Sn$_3$TiS$_3$Se$_5$ in No. 156 was studied in rVV10, where its computed band gap equals 0.25 eV.
Within evGW0@PBEsol, ScYO3 in R-3 is found to have a computed band gap of 6.65 eV. Measurements on ScYO3 (amorphous) find a band gap of 6.0 eV (film).
Within HSE12, Co2NiGe2 in R3m (at 12 GPa) is found to have a computed band gap of 0.00 eV.
MoVSiGe$_3$ in No. 8 was studied in HSE12, where its computed band gap equals 0.00 eV.